Calculated properties

1. IrAlF6 (#148): HSE effective mass of electrons 2.35 m_e
2. Hf4PdPtNi2Si4 (Pm): TASK effective mass of electrons 0.81 m_e